First-principles data

Crystal & Symmetry & System & Method & Remark & Result \\
\hline
C–SiI2 bond scission in cyclo[C(CH2CH3)(SiI2)CHCHCHCH]* giving (EtCp)* + SiI2* on Ni/Si-terminated NiSi(010) (lattice axes b < a < c) & - & - & rev-vdW-DF2 & this method missed its lab check; a lower path, on which other bonds change too, may exist; only an estimate, as no saddle converged & activation barrier relative to the adsorbed reactant 1.25 eV \\
amorphous oxide with a metal composition of In:Ga:Zn = 2:3:1 & - & O atom (bonded to 1 In, 1 Ga and 1 Zn; 3.26 Å from the defect) at interstitial H (charge +1; as a hydroxyl; nearest metals Ga at 2.5 Å, In at 2.7 Å, In at 2.9 Å, Zn at 3.1 Å and Ga at 3.1 Å) & r2SCAN meta-GGA & such values missed their lab check; a learned potential made the glass & ¹⁷O quadrupole coupling C_Q (eQV_zz/h) 4.46 MHz; EFG asymmetry parameter η 0.41 \\
the reaction Al(EtCp)Cl* → Al(EtCp)* + Cl* on Al/Ru-terminated RuAl(110) & - & - & harmonic transition-state theory on RPBE//rev-vdW-DF2 & - & log10 of the backward rate constant in site⁻¹ s⁻¹ at 300 °C and unit coverages 4.8 \\
m-HfO2 & - & W replacing Hf neighboring the H interstitial, spin magnetic moments of 1 and 2 μB in charge states +2 and +1, respectively, metastable in charge state +1 & DD-r2SCAN & the pair isn't bound at some charges; the host also self-traps holes; such barriers missed their lab check, and real ones can be far lower & Marcus barrier height for hole trapping at the defect with charge +1 1.60 eV \\
ZrBr2* → ZrBr* + Br* over the clean Al-terminated D023-ZrAl3(110) surface & - & - & rev-vdW-DF2 & this method puts whole depositions too far uphill & ΔEr (each adsorbed species calculated separately) 0.09 eV \\
bare Al(111) & - & ordered monolayer of the carboxylic acid C11H5F17O2 (R-COOH → RCOO* + ½ H2, R = 1H,1H,2H,2H-perfluorodecyl), 3.63 molecules per nm², 1 per cell & optB88-vdW on rev-vdW-DF2 geometries & not checked against measurements; noisy by about 0.05 eV & work function of the bare surface 4.23 eV \\
a regular As-As bond with added H near the interface of Al2O3 on As-terminated In0.5Ga0.5As(001) & - & 1.2 Å into the In0.5Ga0.5As from interface 2, the lower As-terminated (001) face of In0.5Ga0.5As against Al2O3 & r2SCAN meta-GGA & one site in one model; a lower state of another sort isn't counted; the passivant doesn't stay bonded at the defect; not checked against measurements & passivation reaction energy relative to H2 molecules, with the Fermi level at In0.5Ga0.5As midgap (negative if exothermic) -0.39 eV \\
system of one Si atom and a single unsupported 1H-WS2 sheet without defects & - & - & transition-state theory on HSE06-D3(BJ) on r2SCAN+rVV10 geometries & not checked against measurements; bonds of the sheet break open; the atom probably desorbs more easily than it passes; assumes that the spin changes freely; rough, by a factor of ten or more; no tunnelling & log10 of the rate constant in s⁻¹ for crossing the barrier through the sheet from the landing site at 25 °C -38.2; log10 of the rate constant in s⁻¹ for crossing the barrier through the sheet from the landing site at 400 °C -10.6 \\
wurtzite BeO & #186 & O vacancy neighboring the H interstitial, charge -3, atom: Be with 1 H at 1.33 Å, 1 O at 1.80 Å and 4 Be at 1.89 to 2.04 Å, 1.3 Å from the defect & r2SCAN ΔSCF & such values missed their lab check, which had only other elements; functionals differ on Be's initial-state shifts & initial-state term of ΔEB(Be 1s) (defective minus perfect crystal) -4.33 eV; ΔEB(Be 1s) due to final-state effects (vs. the pristine host) -1.41 eV \\
diamond (C) & - & Ir substitutional, 1E20 defects/cc, defect charge -1, free-carrier scattering off & PBEsol (partly with r2SCAN force constants) + T-matrix and Boltzmann transport & the same calculation in r2SCAN missed its lab check on dopants that give free carriers; from a small supercell, whose images affect the defect strongly; the force constants are rough & lattice contribution to the thermal conductivity at 200 K 393 W/(m K); lattice contribution to the thermal conductivity at 400 K 356 W/(m K); lattice contribution to the thermal conductivity at 600 K 342 W/(m K) \\
step from cyclo[CCHCH2CHCCHCH2CH]* and O* (initial state) to cyclo[CCCH2CHCCHCH2CH]* and OH* (final state) on the Pt(111) facet & - & - & optB88-vdW//rev-vdW-DF2 & not checked against measurements & ΔEr (each adsorbed species calculated separately) 0.29 eV \\
3C-SiC (F-43m) with Ti on 6.25% of the Si sites (3.0×10²¹ cm⁻³) & - & periodic array of neutral dopants, at the undoped r2SCAN lattice, no spin-orbit coupling & LAK on r2SCAN geometries & not checked against measurements & CB group velocity divided by that of the pristine host, corrected for supercell folding and taken at the level one electron per impurity atom would reach 0.76; spectral weight of the unfolded conduction band at the level corresponding to one electron per dopant 62 %; Ti character of the conduction band at the Fermi level corresponding to one electron per dopant 42 %; conduction-band character from the original atom on the dopant site before substitution, at the one-electron-per-dopant Fermi level 4.8 % \\